When a (100)-oriented surface of Ba1 Br3 Rb1 in Pmmn (slab thickness = 7.3 Å) is calculated with HSE, the surface formation energy is 0.20 J m⁻².

When the (11-20) surface of KMnVF6 in P312 (10.9 Å film) is calculated with GGA-PBEsol, the surface formation energy is 0.48 J m⁻².

When a (110)-oriented surface of Ir1 Mg1 Sc2 in Fm$\bar{3}$m (slab thickness = 11.7 Å) is calculated with r²SCAN, the surface formation energy is 1.33 J m⁻².

We ran PET-OMAD-S (machine-learned potential) on a (101)-oriented surface of Ag9 Cu1 in P4/m (slab thickness = 6.8 Å) and found that its surface formation energy is 1.30 J m⁻².

When a (001)-oriented surface of Co1 Ga2 in Cmcm (slab thickness = 22.4 Å) is calculated with HSE (remark: doubtful: it includes the strain energy of another functional's geometry), the surface formation energy is 1.45 J m⁻².

When a (110)-oriented surface of Ni3 W1 Zn2 in P4/mmm (slab thickness = 3.8 Å) is calculated with MACE-MPA-0 (machine-learned potential), the surface formation energy is 1.79 J m⁻².

We ran MACE-MPA-0 (machine-learned potential) on the (001) surface of HfZrN2 in Pmmn (16.3 Å film) and found that its surface formation energy is 1.98 J m⁻².

When a (010)-oriented surface of Mn1 Ni5 in Cmmm (slab thickness = 15.7 Å) is calculated with MEAM (force field), the surface formation energy is 1.91 J m⁻².

When the (100) surface of U2SbN2 in I4/mmm (5.7 Å film) is calculated with PBEsol+D3(BJ)-ATM, the surface formation energy is 2.18 J m⁻².

When a (100)-oriented surface of Ac2 Mg1 O4 in I4/mmm (slab thickness = 9.8 Å) is calculated with SOGGA (remark: doubtful: it includes the strain energy of another functional's geometry), the surface formation energy is 1.17 J m⁻².

When a (100)-oriented surface of Pd2 Sb1 Sr1 in Pnma (slab thickness = 3.9 Å) is calculated with PET-OMat-S (machine-learned potential), the surface formation energy is 0.73 J m⁻².

We ran optPBE-vdW on a (11$\bar{2}$0)-oriented surface of C4 Si1 Ti1 W2 in P3m1 (slab thickness = 6.4 Å) (remark: doubtful: it includes the strain energy of another functional's geometry) and found that its surface formation energy is 1.54 J m⁻².